a single Ru adatom on two layers of pseudomorphic Pd on W(110) was studied in r²SCAN+rVV10 (remark: the added element's arrangement is assumed), where its distance to the nearest Pd atom (at the easiest hop's saddle) equals 2.38 Å, its height above the clean surface's outermost atom (at the easiest hop's saddle) equals 1.60 Å, its Bader charge (at the easiest hop's saddle) equals 0.42 e and its magnitude of its Hirshfeld spin moment (at the easiest hop's saddle) equals 2.99 μB. Within ωB97M-V//ωB97X-D3(BJ), the gas-phase protolysis Rh(acac)(cod) + HCOOH → Rh(HCOO)(cod) + Hacac (Hacac: acetylacetone (enol), acac: acetylacetonate, cod: 1,5-cyclooctadiene) (remark: this method missed its lab check on transition metals' reaction enthalpies) is found to have a reaction enthalpy at 298 K of 39.6 kJ/mol, a Gibbs energy of reaction at 100 °C and 1 bar of 32.3 kJ/mol, a Gibbs energy of reaction at 200 °C and 1 bar of 30.0 kJ/mol, a Gibbs energy of reaction at 300 °C and 1 bar of 27.7 kJ/mol and a Gibbs energy of reaction at 400 °C and 1 bar of 25.4 kJ/mol. Tetrakis(dimethylamido)hafnium adsorbed on a full inhibitor layer of butylphosphonic acid (bound by BuPO3H2 → PC4H10O3* + ½ H2; 5.6 per nm²), less one molecule per cell, on clean TiN(100) (1.78 nm² of surface per supercell) was studied in r²SCAN+rVV10 (remark: not checked against measurements), where its molecular adsorption energy (negative if bound) equals -0.59 eV. C at an interstitial site near the interface between (1-100)-oriented 4H-SiC and its SiO2 overlayer (0.1 Å into the amorphous SiO2 from interface 1, bonded to 1 C + 1 O + 1 Si at charge +2, bonded to 1 C + 3 Si at charge -2) was studied in HSE06 hybrid DFT (remark: one site in one model), where its net spin moment (charge state -2) equals 0.00 μB, its length of the C atom's shortest bond, to C (charge state -2) equals 1.532 Å and its intrinsic atomic orbital (IAO) charge of the C atom (charge state -2) equals -0.97 e.